{"compound": "In2NAs", "space_group": "R3m", "method": "PBE", "density [g/cm³]": 5.946, "mean distance to the nearest neighbour [Å]": 2.348, "lattice constant a [Å]": 3.937, "lattice constant c [Å]": 39.77, "mean distance from the N site to its 4 nearest neighbours [Å]": 2.303}
{"compound": "ordered MnSe₀.₅Te₀.₅", "space_group": "P-4m2, no. 115", "method": "PW91", "remark": "not the ground state", "density of states within about 0.2 eV of the Fermi level [states/eV per atom]": 0.513, "mean Fermi velocity [10⁵ m/s]": 2.244, "spin polarisation near the Fermi level [%]": -36.91, "largest spin moment on one atom [μB]": 4.206}
{"compound": "HfNbP₂", "space_group": "P-3m1, no. 164", "system": "ordered, space group P-3m1, 25% unlike pairs", "method": "PBE", "density of states within about 0.4 eV of the Fermi level [states/eV per atom]": 0.464}
{"compound": "SmMn₂Si₂", "space_group": "I4/mmm, no. 139", "system": "ε_biax = -3% in the (001) plane, all other strains zero", "method": "PBEsol+U", "net moment [μB per atom]": 1.74}
{"compound": "ZrMoCu₆", "space_group": "Pmm2, no. 25", "method": "PBEsol", "remark": "doubtful: it includes the strain energy of another functional's geometry", "energy of formation [eV per atom]": 0.08}
{"compound": "ordered Cs₀.₅K₀.₅MnF₃", "space_group": "P4/mmm, no. 123", "method": "PBE+U", "largest spin moment on one atom [μB]": 4.660}
{"compound": "ordered CeAlGe₀.₅Si₀.₅", "space_group": "Imm2, no. 44", "system": "uniaxial [001] strain of -2%", "method": "PBE", "net moment [μB per atom]": 0.31}
{"compound": "tetragonal BiOCl", "system": "+2% [001] uniaxial strain, lateral dimensions fixed", "method": "PBE+D3(BJ)", "energy relative to the unstrained cell [meV/atom]": 0.753, "uniaxial stress, positive in tension [GPa]": 0.855}
{"compound": "ScLuGa2O6", "space_group": "P-3m1", "method": "MACE-MPA-0 (machine-learned potential)", "bulk modulus [GPa]": 168}
{"compound": "ordered W₀.₂₅Mo₀.₇₅SSe", "space_group": "Cm, no. 8", "system": "uniaxial [001] strain of +1.5%", "method": "PBE+D3(BJ)", "mean electron mass [electron masses]": 0.58}
{"compound": "LaZn3Si2", "space_group": "P6/mmm", "system": "started as P6/mmm", "method": "PBE", "volume [Å³ per atom]": 18.5}
{"compound": "Ni₆MnO₈", "space_group": "R-3m, no. 166", "method": "PBE", "remark": "doubtful", "net moment [μB per atom]": 0.03}